First-principles data

compound; symmetry; case; theory; remark; result
monoclinic HfO2; No. 14; point defect Ru_Hf, total magnetic moment 3 μB for q = +1 and 2 μB for q = 0; r2SCAN; -; "mass-weighted displacement ΔQ between the charge states (+1/0) 1.54 amu^½ Å; largest displacement of an atom between the charge states (+1/0) 0.13 Å"
Al; No. 225; constant hydrostatic P = −2 GPa, (111)[11-2] shear, other σ_ij relaxed, stress and strain referenced to the state under P alone; r2SCAN; past the first instability in r2SCAN; "shortest Al-Al distance (among the unstrained crystal's neighbours, at the highest stress) 2.8 Å; longest Al-Al distance (among the unstrained crystal's neighbours, at the highest stress) 3.17 Å"
a-In–Ga–Zn–O with cation ratio In:Ga:Zn = 3:2:1; -; "O atom (bonded to 2 In, 1 Ga and 1 Zn; 2.51 Å from the defect) at interstitial H (charge +1; as a hydroxyl; nearest metals In at 2.6 Å, Ga at 2.6 Å, In at 2.8 Å, In at 3.1 Å and In at 3.1 Å)"; r2SCAN; "such values missed their lab check; a learned potential made the glass; includes a lasting rearrangement of the glass"; "quadrupole coupling C_Q of ¹⁷O 4.78 MHz; field-gradient asymmetry η 0.28"
InGaZnO4 (amorphous, low density, 4.75 g/cm³); -; "O atom (bonded to 2 In and 2 Zn; 1.53 Å from the defect) at an O vacancy (charge +2; the missing O was bonded to 1 In and 3 Zn; nearest metals In at 2.0 Å, Zn at 2.0 Å, Zn at 2.3 Å, Zn at 3.1 Å and Zn at 3.2 Å)"; LAK on r2SCAN geometries; "such values missed their lab check; a learned potential made the glass"; quadrupole coupling C_Q of ¹⁷O 2.78 MHz